DFT results

formula	space group	case	functional	remark	formation energy above that of the most favorable Cl site, at the Ti-rich extreme where the formation energy of a native defect falls to zero [eV]	formation energy above that of the most favorable Cl site, at the Si-rich extreme where the formation energy of a native defect falls to zero [eV]	formation energy relative to the most stable Cl site, at the midpoint of the chemical potential range [eV]
pentatitanium trisilicide	P6<sub>3</sub>/mcm	vacancy on the titanium sublattice paired with chlorine in an interstitial position, vacancy on the 6g Ti site	RPBE	not checked against measurements; a lower pair with a displaced host atom isn't counted	3.00	1.57	2.28